First-principles data

crystal & symmetry & case & functional & remark & result \\
\hline
isolated Zr⁰–In⁰ atom pair & - & collision: head-on, energy: CM frame, electronic state: lowest found & scalar-relativistic ωB97M-V & not checked against measurements & distance of closest approach r_0 at E = 1 eV 2.231 angstrom; distance of closest approach r_0 at E = 3 eV 2.056 angstrom; distance of closest approach r_0 at E = 10 eV 1.791 angstrom; distance of closest approach r_0 at E = 30 eV 1.513 angstrom; distance of closest approach r_0 at E = 100 eV 1.199 angstrom; distance of closest approach r_0 at E = 300 eV 0.936 angstrom \\
cubic W & Im-3m, #229 & under (110)[001] shear, all other stress components relaxed & r²SCAN & - & minimum eigenvalue of the acoustic tensor at 28% shear strain 23.0 GPa \\
Sr-site-substituted SrTiO₃ in the perovskite structure (1 Zn per 4 f.u.) & - & stress-free, space group Pm, pseudocubic axes a ≤ b ≤ c, single domain at 0 K and fixed strain & r2SCAN+rVV10 with PBEsol's Born charges and ε∞ & this method missed its lab check; the cell is polar, so this may be a frozen ferroelectric's response; omits the quantum motion that keeps real SrTiO3 non-polar & isotropic average of the static dielectric tensor 60.0; static κ along the a axis 61.0; static relative permittivity along the b axis 95.7; static dielectric constant along c 23.4 \\
bare C54-TiSi2(001) & - & HfCl4 adsorbed on a full inhibitor layer of aniline (bound by aniline → C6H6N* + H*; 4.5 per nm²), 1.57 nm² cell & r2SCAN+rVV10 & not checked against measurements; the slab has a lower form & non-dissociative adsorption energy (negative if bound) -0.43 eV \\